Simulation summary

Within B2GP-PLYP-D3(BJ)//ωB97X-D3(BJ), the ionizing collision of an electron with a free ZrF(OH)₃ molecule producing Zr(OH)₃ + F⁺ + 2e (remark: not checked against measurements) is found to have an E_th (thermochemical, 0 K) of 24.05 eV.

the gas-phase dissociative electron attachment e⁻ + GeFI3 → GeFI2 + I⁻ was studied in r²SCAN-D4//ωB97X-D3(BJ) (remark: not checked against measurements), where its E_th (thermochemical, 0 K) equals -0.69 eV.

the gas-phase dissociative electron attachment e⁻ + Mo(NtBu)2(OH) → Mo(NtBu)2⁻ + OH was studied in PBE0-D3(BJ)//ωB97X-D3(BJ) (remark: not checked against measurements), where its E_th (thermochemical, 0 K) equals 3.41 eV.

Within B2GP-PLYP-D3(BJ)//ωB97X-D3(BJ), the gas-phase dissociative electron attachment e⁻ + AuMe(CO) → AuMe⁻ + CO (remark: not checked against measurements) is found to have an E_th (thermochemical, 0 K) of 0.94 eV.

Within B2GP-PLYP-D3(BJ)//ωB97X-D3(BJ), the gas-phase dissociative ionization e⁻ + Sn(OMe) → Sn⁺ + OCH3 + 2 e⁻ (remark: not checked against measurements) is found to have an E_th (thermochemical, 0 K) of 10.26 eV.

the gas-phase ion-pair dissociation e⁻ + SiF₂ClBr → SiFClBr⁺ + F⁻ + e⁻ was studied in PBE0-D3(BJ)//ωB97X-D3(BJ) (remark: not checked against measurements), where its E_th (thermochemical, 0 K) equals 11.31 eV.

Within B2GP-PLYP-D3(BJ)//ωB97X-D3(BJ), the reaction Ga(GeH₃)Cl₂(g) + e⁻ → GaCl₂(g) + GeH₃⁻(g) (remark: not checked against measurements) is found to have an E_th (thermochemical, 0 K) of 1.37 eV.

Within PBE0-D3(BJ)//ωB97X-D3(BJ), the gas-phase ion-pair formation e⁻ + MgMe(OH) → MgMe⁺ + OH⁻ + e⁻ (remark: not checked against measurements) is found to have an E_th (thermochemical, 0 K) of 9.60 eV.

Within r²SCAN-D4//ωB97X-D3(BJ), the gas-phase ion-pair dissociation e⁻ + SbH₂F → SbH₂⁺ + F⁻ + e⁻ (remark: not checked against measurements) is found to have an E_th (thermochemical, 0 K) of 9.87 eV.

Within ωB97M-V//ωB97X-D3(BJ), the gas-phase ion-pair formation e⁻ + SiEt(NMe2)3 → SiEt(NMe2)2⁺ + NMe2⁻ + e⁻ (remark: not checked against measurements) is found to have an E_th (thermochemical, 0 K) of 8.76 eV.

Within r²SCAN-D4//ωB97X-D3(BJ), gas-phase dissociative electron capture by AlH₂(AsH₃) producing the rearrangement ion [AlH(AsH₃)]⁻ and a free H atom (remark: not checked against measurements) is found to have an E_th (thermochemical, 0 K) of 0.11 eV.

Within B2GP-PLYP-D3(BJ)//ωB97X-D3(BJ), the gas-phase ion-pair dissociation e⁻ + CHF₂CF₂ → CHF₂CF⁺ + F⁻ + e⁻ (parent molecule: 1,1,2,2-tetrafluoroethyl radical) (remark: not checked against measurements) is found to have an E_th (thermochemical, 0 K) of 11.40 eV.

Within B2GP-PLYP-D3(BJ)//ωB97X-D3(BJ), the gas-phase dissociative electron attachment e⁻ + CuH(dmap) → CuH⁻ + dmap (dmap: 1-dimethylamino-2-propoxo) (remark: not checked against measurements) is found to have an E_th (thermochemical, 0 K) of 1.96 eV.

the reaction Ta(SH)₂(g) + e⁻ → Ta(SH)⁺(g) + SH⁻(g) + e⁻ was studied in r²SCAN-D4//ωB97X-D3(BJ) (remark: not checked against measurements; a ground state's spin is unsure), where its E_th (thermochemical, 0 K) equals 8.86 eV.

Within ωB97M-V//ωB97X-D3(BJ), the gas-phase dissociative electron attachment e⁻ + ZnMe(tBu) → Zn(tBu) + CH3⁻ (remark: not checked against measurements) is found to have an E_th (thermochemical, 0 K) of 2.94 eV.

the gas-phase dissociative electron attachment e⁻ + Ir(dmae)2 → Ir(dmae) + dmae⁻ (dmae: 2-dimethylaminoethoxo) was studied in ωB97M-V//ωB97X-D3(BJ) (remark: not checked against measurements), where its E_th (thermochemical, 0 K) equals 4.08 eV.